Formula; Symmetry; Case; Functional; Remark; Result
triclinic PbAu7TcSb7F48; P-1; -; r2SCAN+rVV10; -; ΔEf -2.04 eV per atom
hexagonal MnNi3; P6_3/mmc; -; r²SCAN; -; "√⟨v_F²⟩ 4.37 10⁵ m/s; intraband plasma frequency for a-axis polarisation 5.33 eV; b-axis plasma energy ħω_p 5.33 eV; plasma frequency ωp along c 5.48 eV"
tetragonal Ac5AgS4; P4/mmm; (110) facet; r2SCAN+rVV10; -; surface energy γ 0.77 J/m²
YPd3Ag2Hg; Cmmm; -; r²SCAN; -; magnetization M 0.00 Bohr magnetons per atom
rhombohedral YCu31O48; R3; -; r2SCAN+U; -; "calculated density 6.13 g/cc; signed distance to the hull of all other phases (positive above) 185 meV atom⁻¹"
orthorhombic VOF3; Cmc2_1; -; r2SCAN+rVV10; -; ΔEf -2.88 eV per atom
orthorhombic Pd30Zn4As; Pmmm; -; r²SCAN; -; "calculated density 11.27 g/cc; signed distance to the hull of all other phases (positive above) 5 meV atom⁻¹; atomization energy per atom 3.97 eV per atom; Fermi-level density of states 1.01 per eV per atom"
hexagonal TlTbS2; P6_3/mmc; -; r2SCAN+rVV10; -; ΔEf -1.73 eV per atom
monoclinic Ag(S8)2(AsF6); C2/c; -; r2SCAN+rVV10; -; "calculated density 2.69 g/cc; signed distance to the hull of all other phases (positive above) -19 meV atom⁻¹; atomization energy per atom 3.25 eV per atom"
cubic Li2FeO4; Fd-3m; (111) facet, atoms: as cut; r2SCAN+rVV10; -; "depth of the valence band maximum below the vacuum level in semilocal DFT 1.80 eV; depth of the conduction band minimum below the vacuum level in semilocal DFT 0.73 eV"
half-Heusler MgCuSb; F-43m; -; r²SCAN; -; "calculated density 5.88 g/cc; signed distance to the hull of all other phases (positive above) -50 meV atom⁻¹; atomization energy per atom 3.05 eV per atom; Fermi-level density of states 0.11 per eV per atom"
orthorhombic SrLaCuSe3; Pnma; -; r2SCAN+rVV10; -; ΔEf -1.83 eV per atom
trigonal TaHS2; P3m1; -; r2SCAN+rVV10; -; magnetization M 0.00 Bohr magnetons per atom
Ta2PtSe7; C2/m; (401) surface; r2SCAN+rVV10; -; work function 5.33 eV
tetragonal Ag2MgGeSe4; I-4; -; r2SCAN+rVV10; -; ΔEf -0.52 eV per atom
rhombohedral La6Th2Ru13Os3; R-3m; (02-21) facet; r²SCAN; on (02−21), C next to La and Ru, H to Ru and Th; energy of dissociatively adsorbed CH4 with adjacent fragments, using the r²SCAN functional -1.10 eV
triclinic MgCdZn2Be4Te8; P1; -; HSE06 with spin-orbit coupling where it matters, averaged at 300 K, over all directions; -; direction-averaged hole mass from HSE06 0.48 m0
monoclinic Cu3Nb7O19; P2_1; -; r2SCAN+U; -; cell volume per atom 11.9 Å^3/atom
MnFe; Pmma; (011) surface; r²SCAN; perhaps lowered by a distortion; surface energy γ 1.74 J/m²
tetragonal GeV2O6; P4_2/mnm; -; r2SCAN+U; -; "elastic shear modulus 141 GPa; Young's modulus 358 GPa"
rhombohedral ZrTiSn2O6; R3; point defect V_Ti⁰; r²SCAN; unsure; net moment change per monovacancy (ΔM_vac) 0.00 μ_B
monoclinic BaSr11Fe8O24; C2/m; point defect O_i; r²SCAN; -; "ΔV on adding one O atom -0.8 Å3; M_tot(host cell + one O atom) − M_tot(host cell) 1 μ_B; magnitude of the relaxation volume of a single O interstitial 0.8 Å3"
monoclinic Y5Mo2O12; C2/m; -; HSE; -; calculated band gap 1.28 eV
tetragonal Rh3PdIn4; I4/mmm; (101) facet; r²SCAN; on the RhIn side of (101), nearest to Rh; H2 dissociation barrier starting from the gas-phase molecule at the r2SCAN level 0.1 eV
tetragonal MoMn2FeSn8; P422; -; r²SCAN; -; incompressibility 73 GPa
rhombohedral Zr3Re5Be; R-3; -; r²SCAN; -; cell volume per atom 16.7 Å^3/atom
pyrite-type PtP2; Pa-3; -; r²SCAN; -; incompressibility 192 GPa
tetragonal SrB2S4; P4/nbm; -; r²SCAN; -; magnetization M 0.00 Bohr magnetons per atom
Co24Ni5; I-43m; -; r²SCAN; -; ΔEf 0.06 eV per atom
triclinic BaSr5V2O8(AsO4)2; P-1; -; r²SCAN; -; "calculated density 4.84 g/cc; signed distance to the hull of all other phases (positive above) 3 meV atom⁻¹; atomization energy per atom 5.57 eV per atom"
Bi8InSe12; P-3m1; -; r2SCAN+rVV10; -; "elastic shear modulus 12 GPa; Young's modulus 31 GPa"
triclinic LaY8Al15N24; P1; ISPIN = 1; r2SCANh; -; cell volume per atom 12.7 Å^3/atom